First-principles data

Ir adatom on IrSi(011) (MnP-type, Si-terminated), bulk-truncated surface, most stable termination; DFT-r2SCAN (remark: this method missed its lab check on pure metals' adatoms; the perfect crystal would probably distort at 0 K; uses lower magnetic states in which it wasn't relaxed; the crystal distorts easily, so it may depend on the cell; may not be converged with the cell's size); activation energy for diffusion perpendicular to [100] (formation + migration), stoichiometric crystal at 300 °C 2.54 eV
orthorhombic Rh2Si (No. 62), V_Rh–V_Si complex; RPBE (remark: the same calculation in r2SCAN missed its lab check on diffusion in compounds; a lower path may exist); activation enthalpy for diffusion parallel to c, ΔHf + ΔHm, at stoichiometry and 300 °C 3.76 eV
orthorhombic Al3Ni5 (No. 65), Ni_i center, axes labelled so that a is shorter than b; DFT-PBEsol (remark: the same calculation in r2SCAN missed its lab check on diffusion in compounds); activation enthalpy for diffusion parallel to c, ΔHf + ΔHm, at stoichiometry and 300 °C 4.14 eV
Al2Ti (Cmmm), Al-Ti divacancy, with the a axis shorter than b; DFT-r2SCAN (remark: this method missed its lab check on diffusion in compounds; a lower path may exist; uses lower magnetic states in which it wasn't relaxed); activation enthalpy for diffusion parallel to c, ΔHf + ΔHm, at stoichiometry and 300 °C 4.86 eV
orthorhombic AlCu3 (No. 59), V_Cu center, axes labelled so that a is shorter than b; RPBE (remark: the same calculation in r2SCAN missed its lab check on diffusion in compounds); activation enthalpy for diffusion parallel to c, ΔHf + ΔHm, at stoichiometry and 300 °C 1.62 eV